Simulation summary

formula, symmetry, case, method, remark, ²⁹Si principal hyperfine coupling constant (smallest in magnitude) [MHz], ²⁹Si A-tensor principal component of second-largest magnitude [MHz], largest-magnitude principal value of the ²⁹Si hyperfine tensor [MHz]
4H-SiC, P6₃mc, "Mg_{Si}–B_{Si}, 4H polytype, charge -1, spin 1, on the quasi-cubic site of Si and the quasi-cubic site of Si, about C1 symmetry, nucleus: Si with 4 C at 1.87 to 1.91 Å, 1.89 Å from the atom with the most spin", HSE, the ground state is unsure; the isotropic part lacks core polarization, 14.1, 15.3, 16.0